clean Cu(111), TiBr4 adsorbed on a full inhibitor layer of aniline (bound by aniline → C6H6N* + ½ H2; 5.4 per nm²), 1.48 nm² cell | r2SCAN+rVV10 | shortest distance from the molecule's Br to an inhibitor's H: 3.00 Å | height of the precursor's Ti above the undisturbed layer's top heavy atom: 3.9 Å | net Bader charge of the adsorbed molecule: -0.18 e